compound, symmetry, functional, reflectance (450 nm) [%], reflectance (550 nm) [%], reflectance (633 nm) [%], reflectance (650 nm) [%]
orthorhombic Al4RuY, "Pmma, #51", DFT-r2SCAN, 46, 54, 56, 56
rhombohedral AlBPt6Sr2, "R-3m, #166", DFT-r2SCAN, 53, 55, 58, 58
tetragonal AuPd9Sb2, "P4/mmm, #123", DFT-r2SCAN, 61, 65, 65, 65
Pd6CuZn2, Fmmm, DFT-r2SCAN, 53, 59, 63, 64
tetragonal AuIrZn2, "P4/mmm, #123", DFT-r2SCAN, 49, 61, 64, 64
trigonal Cu8In3Sn, "P3m1, #156", DFT-r2SCAN, 70, 72, 76, 77
tetragonal NbPd4Zn5, "P4/mmm, #123", DFT-r2SCAN, 48, 58, 63, 63
orthorhombic B2BaRh2, "Fddd, #70", DFT-r2SCAN, 47, 49, 46, 45
cubic CuGaNiZn, "F-43m, #216", DFT-r2SCAN, 49, 28, 48, 52
Sr2Al7Ge, P4mm, DFT-r2SCAN, 60, 61, 57, 57
cubic AlRuSc4, "F-43m, #216", DFT-r2SCAN, 56, 57, 54, 53
BaSr2Ga2Si2, Immm, DFT-r2SCAN, 42, 43, 40, 39